Calculated properties

Calculations on the reaction [C6H6N]* + HfCl4 → Cl* + [C6H6N]HfCl3 at a full inhibitor layer of aniline (bound by aniline + OH* → C6H6N* + H2O; 4.3 per nm²), less one molecule per cell, on amorphous InGaZnO4 with 6.9 OH per nm² (1.16 nm² cell) with rev-vdW-DF2//r2SCAN+rVV10 (remark: not checked against measurements; one patch of a glass that a learned potential made; the slab has a lower form) yield an energy of the adsorbed products relative to the separated reactants of -0.32 eV.

Calculations on the reaction Si-H* + HfCl4 → Si-HfCl3* + HCl (ligand exchange on a hydrogen-ended surface) on Si(111) terminated by one H atom per outermost Si atom (in-plane supercell area 1.15 nm²) with r2SCAN+rVV10 yield a R(H-Cl) in the transition-state geometry, new bond of 1.39 Å, a R(Hf-Si) in the transition-state geometry, new bond of 2.87 Å, a d(Si–H) at the TS (bond cleaved) of 2.20 Å, a d(Hf–Cl) at the TS (bond cleaved) of 2.68 Å and a lower bound on the imaginary mode frequency at the first-order saddle point of 174 cm^-1.

With rev-vdW-DF2, we obtain for the band of the Si-O stretch of OH bonded to Si (mixed with the motion of the slab's own bonds; the 3rd highest in wavenumber of 3 such; one mode per cell) at the reacting site after the step O-H* + Si(nPr)(OMe)3 → O-Si(nPr)(OMe)2* + MeOH on (101) surface of α-cristobalite SiO₂ with 4.9 Q³ silanols/nm² (1.6 nm² per periodic cell) (remark: the product may have lower forms) a mean length of the bonds involved in the stretch of 1.645 Å.

With RPBE on rescaled r2SCAN geometries, we obtain for a free-standing 0.62 nm diameter [110] nanowire of cubic CoSi₂ (Fm3̄m) (9 atoms per unit cell, composition Co₃Si₆) (remark: this method missed its lab check on elements' work functions) an electron work function of 4.44 eV.

With RPBE ΔSCF on r2SCAN+rVV10 geometries, we obtain for a C atom (bonded to O and 2 C; one of 4 alike) of gaseous bis(acetylacetonato)nickel (Ni(acac)2) (isolated gas-phase molecule) (remark: its lab check passed, but lacked some of these elements) a C 1s binding energy (referenced to the vacuum level, calibrated to one measured line) of 291.61 eV and a ΔBE(C 1s) vs. gas-phase CH₄ (reference C bonded to 4 H) of 0.76 eV.

Calculations on hexagonal Ru (P6₃/mmc) (uniaxial tension along [0001] superimposed on a constant hydrostatic pressure of 8 GPa, other stress components relaxed, stress and strain relative to the hydrostatic state) with r2SCAN (remark: past the first instability in r2SCAN) yield a volume strain εV in tension at ε = 25% of 15.1 %.

With ωB97M-V//r2SCAN+rVV10, we obtain for the reaction O-H* + Mo(C6H6)2 → O-Mo(C6H6)(C6H6·H)* on OH-terminated amorphous HfO₂ (6.7 OH nm⁻²) (in-plane cell area 1.19 nm²) (remark: r2SCAN+rVV10 missed its lab check on barriers; a lower path may exist; a structure isn't fully relaxed; one patch of a glass that a learned potential made) a ΔETS (vs. separated reactants) of 0.85 eV.

Calculations on wurtzite-type GaN doped with beryllium on 8.33% of the cation sites and oxygen on 8.33% of the anion sites (zero stress, one Ga₄₄Be₄N₄₄O₄ special quasirandom structure (SQS)) with HSE06 (remark: not checked against measurements) yield a square of the thickness-mode electromechanical coupling factor kt of 2.7 %.

With r2SCAN ΔSCF on HSE06 geometries, we obtain for a Hf atom (bonded to 6 O at 2.11 to 2.34 Å; 2.0 Å from the defect's centre; 4.0 Å into the orthorhombic Hf0.5Zr0.5O2 from the interface) at an O vacancy (charge 0; 3.0 Å into the orthorhombic Hf0.5Zr0.5O2 from the interface) in a stack of o-phase Hf₀.₅Zr₀.₅O₂(100) on an amorphous SiO₂ layer (remark: atoms' shifts narrowly missed their lab check; one small model of the interface; the alloy is an ordered stand-in; the frozen core made Hf's shifts 21% too large in test molecules) a core-level Hf 4f binding-energy shift (relative to the mean line inside the orthorhombic Hf0.5Zr0.5O2 without the defect) of -0.72 eV.

With r2SCAN+rVV10 on rev-vdW-DF2 geometries, we obtain for an ordered monolayer of the thiol C6H6S (R-SH → RS* + H*, R = phenyl, H* on a surface anion) on bare α-Al2O3(0001) (remark: not checked against measurements; a small difference, which magnifies errors) a differential reaction energy per molecule from 2.56 to 3.41 molecules/nm² (negative = favorable) of -1.2 eV and a differential reaction energy per molecule from 3.41 to 5.11 molecules/nm² (negative = favorable) of -0.7 eV.

With scalar-relativistic ωB97M-V, we obtain for an isolated pair of neutral Ru and Bi atoms (lowest electronic state found, relative to the separate atoms) (remark: not checked against measurements; lacks spin-orbit coupling, which matters here) an energy relative to the separated atoms at R = 2 Å of 1.615 eV, an energy relative to the separated atoms at R = 2.2 Å of -0.873 eV and an energy relative to the separated atoms at R = 2.4 Å of -1.700 eV.

With r2SCAN+rVV10, we obtain for a C atom (in C2H4; bonded to 2 H and C, and to 3 Mo of the surface) of the adsorbed product of the step Et* → CH2=CH2* + H* (earlier: Et is adsorbed alone) on adsorbate-free Mo(110) (coverage = 0.89/nm2) (remark: the product may have lower forms) a distance from C to its nearest bonded H neighbour of 1.10 Å, a d_max(C–H) of 1.14 Å, a bond length d(C-C) of 1.50 Å, a minimum adsorbate–substrate bond length d(C–Mo) of 2.38 Å, a C-Mo bond length to surface (max) of 2.49 Å and a height above the topmost non-hydrogen atom of the adsorbate-free surface of 1.8 Å.